We ran ωB97M-V//r2SCAN+rVV10 with a CCSD(T) cluster correction on the etch step (*Si)3SiF + HF(g) + NH3(g) → (*Si)2SiF2 + *SiH + NH3(g) (HF breaking the Si-Si back bond, with NH3 as the proton's relay) on Si(111) with a full layer of H, one on each top Si atom (1.15 nm² slab cell) (remark: r2SCAN+rVV10 missed its lab check on barriers; a higher saddle may lie on the way; the saddle covers only a later part of the step) and found that its activation barrier relative to the adsorbed state is 1.81 eV and its apparent activation barrier relative to the separated reactants is 0.97 eV.
We ran rev-vdW-DF2//r2SCAN+rVV10 on the etch step *AlCl2 + Cl2(g) → *AlCl2-Cl + Cl (on 1 Al and 1 N) (Cl2 splitting its Cl-Cl bond; once the site has reacted with 2 Cl2) on clean AlN(10-10) (0.93 nm² slab cell) (remark: not checked against measurements; a barrierless path may exist; a higher saddle may lie on the way; a lower path may exist; the saddle covers only a later part of the step) and found that its barrier height measured from the initial state of the reaction path is 0.09 eV and its apparent activation barrier relative to the separated reactants is -2.95 eV.
We ran ωB97M-V//r2SCAN+rVV10 on the reaction Zn (adatom) + Al (top layer) → Zn (top layer) + Al (adatom) (an adatom's exchange into the top layer) on clean AlN (10-10) (in-plane supercell area 1.23 nm²) (remark: not checked against measurements) and found that its activation barrier is 2.34 eV and its reverse activation energy is 0.76 eV.
When the reaction C4H7O2* + H* → C3H8 + CO2* at a full inhibitor layer of butanoic acid (bound by nPrCOOH + OH* → C4H7O2* + H2O; 3.4 per nm²) on a-SiO2 with an OH site density of 4.1 sites/nm² (in-plane cell area 1.45 nm²) is calculated with HSE06-D3(BJ)//r2SCAN+rVV10 (remark: r2SCAN+rVV10 missed its lab check on layers' densities and losses; a higher saddle may lie on the way; one patch of a glass that a learned potential made; the slab has a lower form), the activation energy is 3.82 eV.
When the reaction Si2Cl6 → Si(SiCl3)Cl2* + Cl* on bare TiN(100) (1.16 nm² cell) is calculated with RPBE//r2SCAN+rVV10 (remark: r2SCAN+rVV10 missed its lab check on barriers; a lower path may exist; an unconfirmed saddle; the adsorbed molecule has a nearly broken bond), the activation energy from the adsorbed state is 0.19 eV.
When the ligand transfer F* + Si(CH3)4 → CH3* + SiF(CH3)3, which hands CH3 to a top Zr atom (originally bonded to 5 F and 3 O) on fluorinated monoclinic ZrO2(-111), with 18.0 F per nm² (1.33 nm² cell) is calculated with ωB97M-V//r2SCAN+rVV10 (remark: r2SCAN+rVV10 missed its lab check on barriers; a higher saddle may lie on the way; a lower path may exist; other bonds change too; the starting site has a lower form; the surface is metastable, as it has a lower form), the activation barrier relative to the adsorbed state is 1.49 eV, the apparent activation barrier relative to the separated reactants is 1.06 eV and the reverse activation barrier relative to the adsorbed products is 1.02 eV.
When the reaction SnH4(g) + H* → SnH3* + H2(g) (exchange with a surface group; the two bonds swap partners) at a surface Ge atom next to Ge on H-terminated Si(001)-(2×1) (in-plane supercell area 2.36 nm²) is calculated with rev-vdW-DF2//r2SCAN+rVV10 (remark: not checked against measurements), the activation barrier relative to the adsorbed state is 1.58 eV, the relative energy of the transition state (zero = separated reactants) is 1.37 eV, the Ea,rev (from adsorbed products) is 2.08 eV and the Ea,overall incl. desorption (largest energy increase from any state to a later one) is 1.58 eV.
When the reaction SiH3CH3(g) → SiH2CH3* + H* (dissociative adsorption; SiH2CH3 goes to the Si atom and H to the Ga atom) at the two atoms of one dimer (bare Si and bare Ga) on clean Si(001)-2×1 (2.36 nm² cell) is calculated with RPBE//r2SCAN+rVV10 (remark: r2SCAN+rVV10 missed its lab check on barriers; a lower path may exist), the activation barrier relative to the adsorbed state is 0.66 eV, the relative energy of the transition state (zero = separated reactants) is 0.72 eV, the reverse activation energy is 1.50 eV and the overall kinetic barrier (largest cumulative energy climb between any state and a later one) is 0.72 eV.
We ran HSE06-D3(BJ)//r2SCAN+rVV10 on the reaction C (second layer) + Ge (top layer) → C (top layer) + Ge (second layer) (direct exchange between the top two layers; the two bonded atoms swap places directly, with no adatom or vacancy to help) on Cl-covered Ge(001)-2×1 (2.56 nm² cell) (remark: not checked against measurements) and found that its activation barrier is 2.68 eV and its reverse activation energy is 2.09 eV.
When the reaction SiH3(NSi2H6) → SiH3* + NSi2H6* on bare Cu(111) (0.88 nm² cell) is calculated with rev-vdW-DF2//r2SCAN+rVV10 (remark: r2SCAN+rVV10 missed its lab check on barriers), the activation energy from the adsorbed state is 0.84 eV and the ΔETS (vs. separated reactants) is 0.26 eV.
We ran rev-vdW-DF2//r2SCAN+rVV10 on the reaction O-H* + HfCl4 → O-HfCl3* + HCl on amorphous WO3 with 4.1 OH per nm² (a model of tungsten's native oxide) (1.46 nm² cell) (remark: r2SCAN+rVV10 missed its lab check on barriers; one patch of a glass that a learned potential made) and found that its activation energy from the adsorbed state is 0.42 eV and its ΔETS (vs. separated reactants) is -0.61 eV.
When the reaction O-H* + HfCl4 → O-HfCl3* + HCl on a-TiO2 with an OH site density of 4.1 sites/nm² (in-plane cell area 1.46 nm²) is calculated with HSE06-D3(BJ)//r2SCAN+rVV10 (remark: r2SCAN+rVV10 missed its lab check on barriers; one patch of a glass that a learned potential made), the activation energy from the adsorbed state is 0.67 eV and the ΔETS (vs. separated reactants) is -1.67 eV.
We ran rev-vdW-DF2//r2SCAN+rVV10 on the reaction O-H* + MoO2Cl2 → O-MoO2Cl* + HCl (first ligand exchange) on hydroxylated bixbyite In2O3(111), OH_br density = 3.4 nm⁻² (br = bridging) (in-plane supercell area 1.78 nm²) (remark: r2SCAN+rVV10 missed its lab check on barriers; a more strongly bound state lies off this path) and found that its activation barrier relative to the adsorbed state is 0.66 eV and its Ea,overall incl. desorption (largest energy increase from any state to a later one) is 0.74 eV.
We ran r2SCAN+rVV10 on the etch step (*Ge)2(*GeH)GeH + H2O(g) → (*Ge)2(*GeH)Ge(OH) + H2(g) (H2O replacing H) on Ge(100)(2×1) with two H atoms per dimer (one on each Ge) (A_cell = 1.28 nm²) (remark: this method missed its lab check on barriers) and found that its activation barrier relative to the adsorbed reactants is 1.86 eV, its transition state energy ETS referenced to the free reactants is 1.59 eV, its Ea,rev (from adsorbed products) is 1.66 eV and its effective activation energy Ea,eff (largest rise from any state to any subsequent state, desorption included) is 1.86 eV.
When the reaction MoCl5 → MoCl4* + Cl* at a full inhibitor layer of methanethiol (bound by MeSH → CH3S* + ½ H2; 8.1 per nm²), less one molecule per cell, on clean (110) surface of tungsten (in-plane cell area 1.48 nm²) is calculated with r2SCAN+rVV10 (remark: not checked against measurements; the adsorbed precursor is ionized, so this holds only at about one per cell; the reference layer relaxed to a lower form), the activation energy from the adsorbed state is 1.18 eV.
We ran r2SCAN+rVV10 on the reaction O-H* + SiMe2(tBu)(NMe2) → O-SiMe2(tBu)* + HNMe2 (SiMe2(tBu)(NMe2) = (tert-butyl)(dimethylamino)dimethylsilane) on a-HfO2 with an OH site density of 6.7 sites/nm² (in-plane cell area 1.19 nm²) (remark: this method missed its lab check on barriers; one patch of a glass that a learned potential made) and found that its activation energy from the adsorbed state is 1.30 eV and its ΔETS (vs. separated reactants) is 0.11 eV.
We ran rev-vdW-DF2//r2SCAN+rVV10 on the reaction SiCl3CH3(g) → SiCl2CH3* + Cl* (dissociative adsorption) at two neighbouring atoms of a step's edge (bare C and bare C) on otherwise hydrogen-covered (0001) face of 4H-SiC with bilayer steps (in-plane supercell area 2.62 nm²) (remark: r2SCAN+rVV10 missed its lab check on barriers; a spin crossing wasn't calculated; its electronic state is in doubt; the saddle may be that of another motion) and found that its activation barrier relative to the adsorbed state is 1.09 eV and its overall kinetic barrier (largest cumulative energy climb between any state and a later one) is 1.09 eV.
When the reaction O-H* + MoO2Br2 → O-MoOBr2(OH)* on amorphous Ta2O5 with 4.7 OH per nm² (1.27 nm² cell) is calculated with HSE06-D3(BJ)//r2SCAN+rVV10 (remark: r2SCAN+rVV10 missed its lab check on barriers; a higher saddle may lie on the way; includes a surface proton's move; one patch of a glass that a learned potential made; other bonds change too; the slab has a lower form), the activation energy from the adsorbed state is 0.27 eV.
When the reaction Si-O + H2O → Si-OH + H-O of one molecule with one Si-O bond in Y2Si2O7 (amorphous) (at the bond with the lowest TS energy found) is calculated with rev-vdW-DF2 on r2SCAN+rVV10 geometries (remark: barely checked against measurements; a learned potential made the glass; probably about 0.2 eV too low, to judge by coupled cluster on molecules; the search is unsure in glasses with a metal; the molecule may have easier ways to react; the attacked bond doesn't fully break; a higher saddle may lie on the way; includes the molecule's move from another atom, where it may react more easily), the barrier height from the molecule's lowest-energy configuration adjacent to the bond is 0.97 eV.
We ran r2SCAN+rVV10 on the reaction H2 → H* + H* (with one H going to the surface's O) on Mo(110) surface covered by half a monolayer of oxygen on triply coordinated sites in a (2×1) pattern (in-plane cell area 1.12 nm²) (remark: this method missed its lab check on barriers) and found that its activation energy from the adsorbed state is 0.69 eV and its ΔETS (vs. separated reactants) is 0.58 eV.
When the reaction C6H9* + H2O → hexyne + OH* at a full inhibitor layer of 3-hexyne (bound by hexyne → C6H9* + ½ H2; 3.2 per nm²) on bare Ru(0001) (1.57 nm² cell) is calculated with r2SCAN+rVV10 (remark: this method missed its lab check on layers' densities and losses; a higher saddle may lie on the way), the activation energy from the adsorbed state is 0.86 eV and the ΔETS (vs. separated reactants) is 0.47 eV.
We ran rev-vdW-DF2//r2SCAN+rVV10 on the reaction HfCp2Me2 → Hf(C5H5)Me2* + C5H5* (HfCp2Me2 = bis(cyclopentadienyl)dimethylhafnium) on clean (111) surface of platinum (in-plane cell area 1.07 nm²) (remark: r2SCAN+rVV10 missed its lab check on barriers; a higher saddle may lie on the way; a lower, reacted state exists; its electronic state is in doubt) and found that its activation energy from the adsorbed state is 0.11 eV.
We ran r2SCAN+rVV10 on the reaction B-N + NH3 → B-NH2 + H-N of one molecule with one B-N bond in amorphous SiBCN with 8% H (modelled as Si28B24N54C8H10) (at one 1.45 Å bond picked as typical, with the attacked B bonded to 2 N and 1 C, and the leaving N to 1 B and 2 Si at angles of 104° and 116° to the bond) (remark: barely checked against measurements; the glass is a bond-switching model; other bonds change too; this glass's gap and easiest reactions may be those of defects; probably about 0.2 eV too low, to judge by coupled cluster on molecules; includes the molecule's move from another atom, where it may react more easily; the attacked bond doesn't fully break) and found that its barrier height from the molecule's lowest-energy configuration adjacent to the bond is 3.51 eV.
We ran r2SCAN+rVV10 on the reaction AsH3(g) + H* → AsH2* + H2(g) (exchange with a surface group; the molecule's H atom bonds to the surface group's H atom, and the rest of the molecule stays on the surface) at a surface P atom on H-passivated GaP(001) with a 2×2 reconstruction (dimers with one H each, 1.18 nm² simulation cell) (remark: not checked against measurements) and found that its activation barrier relative to the adsorbed state is 1.34 eV, its relative energy of the transition state (zero = separated reactants) is 1.07 eV, its Ea,rev (from adsorbed products) is 0.69 eV and its Ea,overall incl. desorption (largest energy increase from any state to a later one) is 1.34 eV.
We ran optB88-vdW//r2SCAN+rVV10 on the reaction HfCl4 → HfCl3* + Cl* on clean (111) surface of rhodium (in-plane cell area 0.99 nm²) (remark: r2SCAN+rVV10 missed its lab check on barriers; its electronic state is in doubt; r2SCAN+rVV10's magnetism here may be an artefact) and found that its activation energy from the adsorbed state is 0.23 eV and its ΔETS (vs. separated reactants) is -1.90 eV.
We ran HSE06-D3(BJ)//r2SCAN+rVV10 with a ωB97M-V cluster correction on the reaction Si2H6(g) → Si2H5* + H* (dissociative adsorption; Si2H5 goes to the Ge atom and H to the Sn atom) at the two atoms of one dimer (bare Ge and bare Sn) on H/Ge(001)-(2×1), H-covered everywhere but the reaction site (in-plane supercell area 2.56 nm²) (remark: r2SCAN+rVV10 missed its lab check on barriers; a lower path may exist) and found that its activation barrier relative to the adsorbed state is 1.27 eV, its relative energy of the transition state (zero = separated reactants) is 0.71 eV, its reverse activation energy is 2.23 eV and its overall kinetic barrier (largest cumulative energy climb between any state and a later one) is 1.27 eV.
When the reaction Hf-N-H* + Si2Cl6 → Hf-N-Si(SiCl3)Cl2* + HCl (next cycle's ligand exchange; following N-H* + HfCl4 → N-HfCl3* + HCl and then N-HfCl3* + NH3 → N-HfCl2(NH2)* + HCl and then N-HfCl2(NH2)* + NH3 → N-HfCl(NH2)2* + HCl and then N-HfCl(NH2)2* + NH3 → N-Hf(NH2)3* + HCl; the grafted Hf is bonded to one N and two NH2 of the surface; SiCl3 = trichlorosilyl) on β-Si3N4(0001) with 6.0 NH2 and 6.0 NH per nm² (1.50 nm² cell) is calculated with RPBE//r2SCAN+rVV10 (remark: r2SCAN+rVV10 missed its lab check on barriers; a higher saddle may lie on the way; a lower path may exist), the activation barrier relative to the adsorbed state is 0.67 eV, the relative energy of the transition state (zero = separated reactants) is 0.60 eV, the reverse barrier height with respect to an intermediate is 0.07 eV and the Ea,overall incl. desorption (largest energy increase from any state to a later one) is 0.67 eV.
When the reaction PH3(g) → PH2* + H* (dissociative adsorption) at the two atoms of one dimer (bare Si and bare Si) on clean Si0.75Ge0.25(001) surface with (2×1) periodicity (in-plane supercell area 2.41 nm²) is calculated with HSE06-D3(BJ)//r2SCAN+rVV10 (remark: r2SCAN+rVV10 missed its lab check on barriers; one random arrangement of the alloy), the activation barrier relative to the adsorbed state is 0.95 eV, the relative energy of the transition state (zero = separated reactants) is -0.57 eV and the reverse activation energy is 1.79 eV.